| compound | symmetry | case | theory | remark | result | measured |
|---|---|---|---|---|---|---|
| YInO3 | Cm | - | EV93 | - | ⟨ε_∞⟩ 4.445; n_avg (long-wavelength limit, mean over directions) 2.108 | - |
| ZnGa2STe2Se | P1 | -0.8% biaxial strain in the (100) plane | PBEsol | doubtful | ⟨ε_∞⟩ 9.259; n_avg (long-wavelength limit, mean over directions) 3.043 | - |
| Ca2Nb2O7 | C2/m | - | r²SCAN+D3(BJ) | - | ⟨ε_∞⟩ 3.382; n_avg (long-wavelength limit, mean over directions) 1.839 | Ca2Nb2O7 (P21): refractive index 2.16 (single crystal, middle principal value) |
| Cd2GeSiAs2P2 | C2 | - | PBEsol | doubtful | ⟨ε_∞⟩ 13.61; n_avg (long-wavelength limit, mean over directions) 3.688 | - |
| LiIrS2 | R-3m | - | PBEsol | doubtful | ⟨ε_∞⟩ 11.54; n_avg (long-wavelength limit, mean over directions) 3.398 | - |
| AgTlSnCl3F3 | P1 | - | r2SCAN | - | ⟨ε_∞⟩ 2.861; n_avg (long-wavelength limit, mean over directions) 1.691 | - |
| LiScC | F-43m | - | PBEsol | doubtful | ⟨ε_∞⟩ 11.57; n_avg (long-wavelength limit, mean over directions) 3.401 | - |
| BeZnTe2 | R3m | - | r2SCAN | - | ⟨ε_∞⟩ 7.331; n_avg (long-wavelength limit, mean over directions) 2.708; Δn (n_e − n_o) 0.025 | - |
| Cs3Rb3ZnHg2Te3 | Imm2 | - | AK13 | - | ⟨ε_∞⟩ 4.340; n_avg (long-wavelength limit, mean over directions) 2.083 | - |
| Ba2NiPdO6 | P-3m1 | - | r2SCAN | - | ⟨ε_∞⟩ 5.446; n_avg (long-wavelength limit, mean over directions) 2.334 | - |
| BaSrAsBr | R3m | - | PBEsol | doubtful | ⟨ε_∞⟩ 6.231; n_avg (long-wavelength limit, mean over directions) 2.496 | - |
| NaLiZrSe3 | C2/m | - | r2SCAN | - | ⟨ε_∞⟩ 6.995; n_avg (long-wavelength limit, mean over directions) 2.645 | - |
| Ba2SrH3O3Br3 | R3 | - | r²SCAN+D4 | - | ⟨ε_∞⟩ 3.050; n_avg (long-wavelength limit, mean over directions) 1.746; Δn (n_e − n_o) -0.046 | - |
| Zn6TiO8 | Fm-3m | +0.75% uniaxial strain along [111] | r²SCAN+D3(BJ)-ATM | - | ⟨ε_∞⟩ 4.709; n_avg (long-wavelength limit, mean over directions) 2.170; Δn (n_e − n_o) 0.008 | - |
| ordered Si0.5Ge0.5N | Pmn21 | - | r²SCAN+D3(BJ) | - | ⟨ε_∞⟩ 5.208; n_avg (long-wavelength limit, mean over directions) 2.282 | - |
| NaCu3S2 | P-3m1 | - | PBEsol | doubtful | ⟨ε_∞⟩ 7.195; n_avg (long-wavelength limit, mean over directions) 2.682 | - |